First-principles data

| Compound | Space group | Case | Theory | Result | expt. |
|---|---|---|---|---|---|
| Co5Mn | No. 189 | - | r2SCAN | highest magnetic moment on any atom 3.39 Bohr magnetons; magnetization 2.16 T; Fermi-level spin polarization magnitude 60 %; min(E_non-FM) − EFM 35 meV per magnetic atom | - |
| Y5TlTe4 | No. 87 | - | PBEsol | resistivity of a square wire of width 8 nm at 300 K, including spin-orbit coupling 54.0 μΩ·cm | - |
| Sc3NSe3 | Pnma | (100) surface | r2SCAN | surface formation energy 0.2 J m⁻² | - |
| Tl3TaS4 | I-43m | - | HSE06 | calculated Eg (direct) 3.37 eV; calculated energy gap including spin-orbit interaction 2.74 eV | band gap 2.6 eV, optical gap 2.6 eV (optical transmittance edge) |